Simulation summary

Crystal	System	Method	Remark	Result
aqueous conversion of [WF3(OH)3]²⁻ (octahedral, triplet) to [WOF3(OH)]²⁻ (square pyramidal, singlet)	equation balanced using liquid H2O	LC-ωPBE-D3(BJ)/SMD//B3LYP-D4 with no outer waters	not checked against measurements	change in standard Gibbs free energy at 25 °C 94.0 kJ mol⁻¹
a single Bi adatom on monolayer WSe2	-	PBEsol	the same calculation in r2SCAN+rVV10 missed its lab check on barriers; a closer site of lower spin may have been missed	surface migration energy by the hopping mechanism, easiest direction 0.039 eV
thermal ALD of ZrAl3 on Al-terminated D023-ZrAl3(110) from ZrBr4, then Al(N(CH3)2)3, then H2	doses: 10 Pa for 2 s then 100 Pa for 10 s then 100 Pa for 10 s, with 5 s purges	a mean-field microkinetic model on RPBE//rev-vdW-DF2 (worse than guessing on published processes)	this model missed its lab check; saturation is unsure, as dense layers rebuild the surface; self-limited growth	net growth per cycle (GPC) of Al at 200 °C 0.47 atoms/nm²; net growth per cycle (GPC) of Zr at 200 °C 0.22 atoms/nm²
In-Ga-O in the amorphous phase (In:Ga at. ratio 1:2)	O atom (bonded to 1 In and 2 Ga at 1.86 to 2.32 Å), pristine structure from quench run 7	LAK on r2SCAN geometries	such values missed their lab check; a learned potential made the glass; the sign means little, as η is near 1	oxygen-17 quadrupolar coupling C_Q -3.82 MHz
gas-phase conversion of MoHCl4 to MoH2Cl3 via protonolysis by H2 with release of HCl	-	PW6B95-D3(BJ)//ωB97X-D3(BJ)	the same calculation in ωB97M-V missed its lab check on activation energies; a lower saddle may exist	ΔH‡(298 K) relative to separated reactants on the doublet surface 96.1 kJ mol⁻¹
4H-SiC	C_Si–Mg_Si center, 4H polytype, charge -2, on the Si site with 4 C at 1.88 to 1.89 Å, atom: C with 4 C at 1.59 to 1.71 Å, part of the defect	r2SCAN ΔSCF	such values missed their lab check	C 1s BE shift referenced to the mean over C sites in the pristine host 2.49 eV; initial-state contribution to the C 1s core-level shift relative to the average over C sites in the perfect crystal 2.65 eV; ΔEB(C 1s) due to final-state effects (vs. site-averaged C in the pristine host) -0.16 eV
bare Mo(110)	C atom (bonded to 3 H and C; one of 6 alike) of intact adsorbed SiH2(NHtBu)2, coverage 0.65 per nm²	r2SCAN ΔSCF on r2SCAN+rVV10 geometries	its lab check passed, but had no case like this; at best metastable, as a reacted form is lower	C 1s core-level binding energy relative to EF (calibrated against one experimental peak) 284.66 eV
WF6 adsorbate on a bare diamond(100) slab, symmetric (2×1) dimer reconstruction	undissociated, 0.99 molecules/nm²	rev-vdW-DF2//r2SCAN+rVV10	the same calculation in r2SCAN+rVV10 missed its lab check; at best metastable, as a reacted form is lower in r2SCAN+rVV10	E_ads (negative for stable adsorption) -0.30 eV
a-InGaZnO (In:Ga:Zn = 10:1:1)	In atom (with a share of the trapped electrons; neighbours O at 2.04, 2.17, 2.27, 2.39 and 2.56 Å; nearest metal Ga at 2.90 Å; 1.94 Å from the defect) at an O vacancy (charge 0; the missing O was bonded to 3 In and 1 Ga; nearest metals Ga at 1.7 Å, In at 1.9 Å, In at 2.4 Å, In at 2.9 Å and In at 3.5 Å)	r2SCAN ΔSCF	not checked against measurements; a learned potential made the glass	ΔBE(In 3d) relative to the In mean in the defect-free film -0.24 eV
Se-doped GaP (F-43m, 6.25% of P sites substituted, 1.5×10²¹ cm⁻³)	neutral dopants arranged periodically, fixed undoped r2SCAN cell, without spin-orbit interaction	LAK on r2SCAN geometries	the same calculation in HSE06 missed its lab check	calculated change in Eg on adding as many electrons to the undoped host in jellium -0.001 eV
α-cristobalite SiO2(101) with 4.9 single silanols per nm²	N atom (in a molecule with no bond to the surface; bonded to 2 C and Ta; one of 5 alike) of intact adsorbed Ta(NMe2)5, coverage 0.61 per nm²	HSE06 ΔSCF on r2SCAN+rVV10 geometries	its lab check passed, but had no case like this; at best metastable, as a reacted form is lower	EB(N 1s) (adsorbate-free surface E_vac = 0, calibrated to one experimental line) 402.92 eV
hydroxylated m-HfO2(-111) with 2.3 terminal and 2.3 bridging OH groups per nm²	loss peak (mostly the O-H stretch of hydrogen-bonded OH bonded to two Hf) in the infrared difference spectrum (after less before, reacting groups only, field normal to the surface, 20 cm-1 line width) of the step O-H* + TaCl5 → O-TaCl4* + HCl, A_cell = 1.3 nm²	r2SCAN+rVV10	such values missed their lab check in r2SCAN+rVV10; the product may have lower forms	harm. freq. 3109 cm-1
gas-phase ligand-exchange reaction PtF6 + SiH2I2 → PtF5I + SiH2FI	-	r2SCAN-D4//ωB97X-D3(BJ)	not checked against measurements; DFT didn't confirm the whole path; strong spin-orbit coupling is left out	TS enthalpy at 298 K vs. separated reactants (triplet path, step 2 of 2) -131.9 kJ mol⁻¹
Si3H8* → SiH3SiH2SiH2* + H* on NiSi(111) (Ni/Si-terminated) with 0.6 nm⁻² of preadsorbed 1,4-diisopropyl-1,4-diazabutadiene	1.54 nm² cell, iPr-dad: 1,4-diisopropyl-1,4-diazabutadiene	harmonic transition-state theory on optB88-vdW//rev-vdW-DF2	the same calculation in rev-vdW-DF2 missed its lab check on clean surfaces' barriers; an adsorbed state may be short-lived; getting through the layer probably has a higher barrier; no saddle, as the path falls straight to the products	log10 of the rate constant of the forward reaction in s⁻¹ at 200 °C 10.5; log10 of the rate constant of the forward reaction in s⁻¹ at 300 °C 10.7; log10 of the rate constant of the forward reaction in s⁻¹ at 400 °C 10.8
C on Si's site with added F near the interface of SiO2 on the polar faces of 4H-SiC	0.8 Å into the 4H-SiC from interface 1, the Si face, (0001), of 4H-SiC against SiO2	HSE06	one site in one model; one charge is only metastable; this method missed its lab check	ε(0/-1) − E_VBM, 4H-SiC 4.05 eV
Hg-doped GaAs (F-43m, 6.25% of Ga sites substituted, 1.4×10²¹ cm⁻³)	neutral dopants arranged periodically, fixed undoped r2SCAN cell, without spin-orbit interaction	r2SCAN	the same calculation in HSE06 missed its lab check	increase in the optical gap ΔEg,opt (undoped host, rigid bands, equal hole density) 0.641 eV; m_opt (pristine host, rigid-band model, equal hole density) 0.435 m₀; unscreened plasma energy of the undoped host in the rigid-band approximation at the same hole concentration 2.09 eV